Calculated properties

kesterite-type Cu2ZnGeTe4 (biaxially strained by -1.5% in the (001) plane, cell otherwise fixed) was studied in r2SCAN meta-GGA, where its E(ε) − E(0) equals 4.774 meV/atom and its half-trace of the in-plane stress tensor (compression negative) equals -1.942 GPa.

Within r2SCAN meta-GGA, Nb2MoCo (P4/mmm) (+2.4% uniaxial strain along [001]) is found to have a magnetic moment of 0.34 μB/atom.